At the DD-r²SCANH level, B4C (C2) shows a bandgap difference (lowest direct − fundamental, DD-r2SCANH) of 0.12 eV.